First-principles data

Cl at the Σ3 (111)[1-10] symmetric tilt grain boundary (coherent twin) in fcc Rh (substituting for Rh, 3.2 solute atoms per nm²) was studied in DFT-r2SCAN, where its shortest chlorine-rhodium distance equals 2.34 Å, its Bader charge of the Cl solute equals -0.41 e and its extra boundary-normal displacement of the grains compared with the clean boundary (positive = expansion) equals 0.08 Å.